## amorphous Hf83Lu12La5 oxynitride with 50% N
r2SCAN+rVV10 results
remark: a learned potential made the glass
density (d): 9.785 g/cm3
E-modulus: 153 GPa
mean cation coordination number: 5.81
average bond length d_avg: 2.170 angstrom
per-atom formation energy: -2.69 eV atom⁻¹